Cs2WO4 (Fd-3m) by r2SCAN => formation enthalpy -2.30 eV/atom
Na2VO2(BO3) (Pm) by r2SCAN => formation enthalpy -2.40 eV/atom
LiTc2Pd2 (R-3m) by r2SCAN => formation enthalpy -0.14 eV/atom
RbPtTl4Te2 (P4/mmm) by r²SCAN+rVV10 => formation enthalpy -0.38 eV/atom
PbTaSe2 (P-6m2) by r2SCAN => formation enthalpy -0.69 eV/atom
double perovskite Sr2AlSbO6 by r2SCAN => formation enthalpy -2.79 eV/atom
Ra3Al2Ge2 (Immm) by r2SCAN => formation enthalpy -0.45 eV/atom
CsCl-type VRu, spin-unpolarized by r²SCAN+rVV10 => formation enthalpy -0.28 eV/atom